{"formula": "half-Heusler ErAuPb", "xc": "r²SCAN", "volume-normalized absorption cross section of a small nanosphere in water (400–700 nm) [μm²/μm³]": 12, "volume-normalized absorption cross section of a small nanosphere in water (700–1350 nm) [μm²/μm³]": 2.0}
{"formula": "TiNb3Ga2N2", "sg": "P3m1", "xc": "r²SCAN", "volume-normalized absorption cross section of a small nanosphere in water (400–700 nm) [μm²/μm³]": 11, "volume-normalized absorption cross section of a small nanosphere in water (700–1350 nm) [μm²/μm³]": 4.4}
{"formula": "monoclinic MoNiSi", "sg": "No. 11", "xc": "r²SCAN", "volume-normalized absorption cross section of a small nanosphere in water (400–700 nm) [μm²/μm³]": 13, "volume-normalized absorption cross section of a small nanosphere in water (700–1350 nm) [μm²/μm³]": 4.8}
{"formula": "tetragonal Ba2Sc2Sn2O", "sg": "No. 139", "xc": "r²SCAN", "volume-normalized absorption cross section of a small nanosphere in water (400–700 nm) [μm²/μm³]": 15, "volume-normalized absorption cross section of a small nanosphere in water (700–1350 nm) [μm²/μm³]": 5.5}
{"formula": "monoclinic Mg2Zn2Ga7", "sg": "No. 12", "xc": "r²SCAN", "volume-normalized absorption cross section of a small nanosphere in water (400–700 nm) [μm²/μm³]": 5.5, "volume-normalized absorption cross section of a small nanosphere in water (700–1350 nm) [μm²/μm³]": 1.6}
{"formula": "perovskite-type NdRh3B", "xc": "r²SCAN", "volume-normalized absorption cross section of a small nanosphere in water (400–700 nm) [μm²/μm³]": 11, "volume-normalized absorption cross section of a small nanosphere in water (700–1350 nm) [μm²/μm³]": 3.6}
{"formula": "hexagonal Zr4InC3", "sg": "No. 194", "xc": "r²SCAN", "volume-normalized absorption cross section of a small nanosphere in water (400–700 nm) [μm²/μm³]": 15, "volume-normalized absorption cross section of a small nanosphere in water (700–1350 nm) [μm²/μm³]": 5.4}
{"formula": "tetragonal Sc4Ru3Rh", "sg": "No. 139", "xc": "r²SCAN", "volume-normalized absorption cross section of a small nanosphere in water (400–700 nm) [μm²/μm³]": 15, "volume-normalized absorption cross section of a small nanosphere in water (700–1350 nm) [μm²/μm³]": 9.8}
{"formula": "orthorhombic Nb2Co3Rh3", "sg": "No. 47", "xc": "r²SCAN", "volume-normalized absorption cross section of a small nanosphere in water (400–700 nm) [μm²/μm³]": 6.4, "volume-normalized absorption cross section of a small nanosphere in water (700–1350 nm) [μm²/μm³]": 2.2}
{"formula": "LiCu2Se2", "sg": "P-3m1", "xc": "r²SCAN", "volume-normalized absorption cross section of a small nanosphere in water (400–700 nm) [μm²/μm³]": 6.4, "volume-normalized absorption cross section of a small nanosphere in water (700–1350 nm) [μm²/μm³]": 27}
{"formula": "La2IrGa3", "sg": "Cm", "xc": "r²SCAN", "volume-normalized absorption cross section of a small nanosphere in water (400–700 nm) [μm²/μm³]": 16, "volume-normalized absorption cross section of a small nanosphere in water (700–1350 nm) [μm²/μm³]": 4.9}
{"formula": "tetragonal RhAu8", "sg": "No. 139", "xc": "r²SCAN", "volume-normalized absorption cross section of a small nanosphere in water (400–700 nm) [μm²/μm³]": 21, "volume-normalized absorption cross section of a small nanosphere in water (700–1350 nm) [μm²/μm³]": 3.5}